crystal, space group, case, method, remark, result
FrNa2SbS4, I-42m, "(100) surface, 7.3 Å film", r2SCAN+rVV10, -, calculated band gap E_g 2.75 eV
tetragonal Ir₂Pt, I4/mmm, "Pd substitutional on Pt, 1/9 substitution", DFT-r2SCAN, -, lattice constant a 2.737 Å; c 11.67 Å; ⟨d⟩ from the doped site to its 12 NNs 2.771 Å; relative change in mean atomic volume -0.119 %
monoclinic Ag₄AuSn, C2/m, -, DFT-r2SCAN, -, formation energy per atom -0.02 eV/atom
orthorhombic Ca₂LaAlN, Cmmm, -, PET-MAD-S 1.6 (machine-learned potential), -, volume 24.4 Å³/atom
tetragonal SrTiO₃, -, "Ir substitutional on Ti, 1/8 substitution", DFT-r2SCAN, -, lattice constant a 5.515 Å; c 7.859 Å; ⟨d⟩ from the doped site to its 6 NNs 1.982 Å; relative change in mean atomic volume 0.287 %
tetragonal Ta₃MoRu₁₀Co₂, I4/mmm, -, DFT-r2SCAN, -, ρ_calc 13.09 g/cc; avg. NN distance r_NN 2.685 Å; lattice constant a 5.425 Å; c 15.23 Å; average nearest-neighbor distance around Ta (CN = 12) 2.706 Å; average nearest-neighbor distance around Mo (CN = 12) 2.707 Å
tetragonal MgPt₅Al₂, I4/mmm, -, DFT-PBEsol, without LO-TO splitting, highest optical phonon frequency at Γ 362 1/cm
Cu₅Zn₂Al, -, "(100) film, film thickness ca. 7 Å, Miller indices {110} in the underlying tetragonal lattice, In substitution at the outermost Al positions", DFT-r2SCAN, doubtful, DOS within ~0.2 eV of E_F 0.330 states/eV per atom